crystal & space group & case & theory & remark & result & lab value \\
\hline
tetragonal silver indium diselenide & - & Sc replacing Ag, 1 out of 10 & hybrid DFT (HSE06) & doubtful: a hybrid seldom loses a moment, so this one has probably kept a false state from its start & calculated widest gap in the density of states around EF 0.784 eV; total magnetization of the cell 0.000 μ_B; maximum atom-resolved spin moment 0.000 μ_B & undoped AgInSe2 (chalcopyrite, I-42d): band gap 1.24 eV (300 K) \\
spinel GeCu2O4 & - & Si replacing Ge, 1 out of 4 & SOGGA & doubtful & calculated widest gap in the density of states around EF 0.563 eV & - \\
MgYAuCu & F-43m & (110) surface, 9.5 Å film & SevenNet-0 (machine-learned potential) & - & specific surface energy 0.75 J m-2 & - \\
chalcopyrite magnesium silicon diphosphide & - & Sb replacing Mg, 1 out of 16 & r2SCAN50 & - & maximum atom-resolved spin moment 0.292 μ_B & - \\
UNi4In intermetallic & F-43m & Ge replacing In, 1 out of 4 & DFT (r2SCAN) & - & electronic density of states near the Fermi level (within about 0.4 eV) 1.044 states/eV per atom; maximum atom-resolved spin moment 1.510 μ_B & - \\
PbFCl-type gadolinium oxide chloride & - & Br replacing Cl, 1 out of 8 & hybrid DFT (HSE06) & - & substitutional energy 0.55 eV & - \\
Ti2Sr2AsSbOF2(100) slab & I4mm & 6.1 Å slab & DFT-PBEsol & - & work function φ 3.10 eV & - \\
TaMoFe4 intermetallic & - & slab model of the (10-10) surface, thickness ≈ 8 Å, Ru substituted for the outermost Fe & DFT-PBEsol & - & work function φ 4.43 eV & - \\
Ru2Co intermetallic & P-3m1 & (0001) surface, 12.6 Å slab & PBEsol+SOC & - & electronic density of states near the Fermi level (within about 0.2 eV) 1.577 states/eV per atom; maximum atom-resolved spin moment 0.928 μ_B; magnitude of the largest atomic orbital magnetic moment 0.050 μ_B & - \\
titanium nickel germanide (TiNi3Ge2) & P63/mmc & - & hybrid DFT (HSE06) & - & electronic density of states near the Fermi level (within about 0.4 eV) 0.490 states/eV per atom & - \\
Fe3Al2Si3 & P-1 & - & DFT-PBEsol & doubtful: the gap is so narrow that the bands may be inverted & me* 0.84 m_e & - \\
zirconium tin platinum sulfide (ZrSnPtS6) & Cm & two-dimensional crystal, 2 monolayers & hybrid DFT (HSE06) & - & me* 1.16 m_e & - \\